Computed values

1. CH3OH(ads) → CH2OH(ads) + H(ads) on Ir(211) with 1.6 nm⁻² of preadsorbed hexafluoroacetylacetonate, 1.82 nm² cell, hfac: hexafluoroacetylacetonate: optB88-vdW//rev-vdW-DF2 (remark: the same calculation in rev-vdW-DF2 missed its lab check on clean surfaces' barriers) E_TS − E_IS, with the adsorbed reactant as initial state 0.69 eV, activation barrier for the back reaction starting from separately adsorbed products 1.08 eV
2. H3PO4 attack in water on the Si-O bond of SiF-O at a corner of the otherwise H-terminated prism Si6O9, on its inter-triangle edge (cluster model of SiO2), plus 3 explicit H2O, etchant conc. 1 M, proceeding associatively: r2SCAN-D4/SMD//B3LYP-D4 (remark: this method missed its lab check; the vibrations don't confirm a saddle) effective activation Gibbs energy at 25 °C (maximum rise above the lowest preceding minimum, reactants included) 60.2 kJ/mol, log10 of the per-bond transition state theory rate in s⁻¹ at 25 °C in 1 M etchant 2.3
3. the reaction Al(CH3)Cl2* → AlCl2* + CH3* on Al/Ru-terminated RuAl(110): r2SCAN+rVV10//rev-vdW-DF2 (remark: this method puts whole depositions too far uphill; the slab's lower magnetic state isn't used) ΔE of reaction with adsorbates at infinite separation 0.01 eV
4. amorphous gallium zinc oxide with an atomic Ga:Zn ratio of 1:2, O atom (bonded to 4 Zn; 3.74 Å from the defect) at an O vacancy (charge +2; the missing O was bonded to 1 Ga and 3 Zn; nearest metals Ga at 2.1 Å, Zn at 2.3 Å, Zn at 2.4 Å, Zn at 2.5 Å and Zn at 3.2 Å): HSE06 on r2SCAN geometries (remark: such values missed their lab check; a learned potential made the glass) ¹⁷O NMR quadrupolar coupling parameter C_Q 2.58 MHz
5. interstitial oxygen near the interface between amorphous HfO2 and the underlying amorphous InGa3Zn2O8, 0.3 Å into the amorphous InGa3Zn2O8 from interface 1, bonded to 1 O + 2 Zn at charge +1, bonded to 2 Hf + 2 Zn at charge -2, Fermi level at the VBM of amorphous InGa3Zn2O8, against O2 molecules: r²SCAN (remark: one site in one model; includes a wider rearrangement of the stack; not checked against measurements) formation energy of the defect with charge q = -1 1.94 eV, formation energy of the defect with charge q = -2 2.71 eV
6. zinc blende ZnS (space group F-43m, #216), Cu_Zn center, chemical potentials referenced to the elemental phases: rev-vdW-DF2 with HSE06 band edges (remark: not checked against measurements) defect formation energy with E_F halfway between the VBM and CBM 1.31 eV, most stable charge state with the Fermi level at midgap -1 e
7. otherwise clean InAs(001)-β2(2×4), reaction Cl* + H* → HCl(g) (recombinative desorption) at a threefold atom at the trench's edge and the dimer atom that it bears (In-Cl and As-H), 2.96 nm² cell: RPBE//r2SCAN+rVV10 (remark: r2SCAN+rVV10 missed its lab check on barriers) ΔE‡ 0.96 eV, reverse activation barrier measured from the adsorbed final state 0.19 eV, overall kinetic barrier for reaction and desorption (largest cumulative climb between any state and a later one) 0.96 eV
8. antimony atom replacing tungsten in a free-standing 2H-WSe2 monolayer: HSE06 (remark: a charge is only barely stable; such values missed their lab check) transition level ε(1+/0) measured from the VBM 0.11 eV, transition level ε(1+/0) measured down from the CBM 1.96 eV, vacuum-aligned ε(+1/0) -5.36 eV